Task: estimate the PBEsol on r2SCAN+rVV10 geometries result for the tetragonal (P4mm) phase of bulk KNbO3 (mechanically free) (remark: not checked against measurements).
Answer: optical permittivity normal to (001) 5.02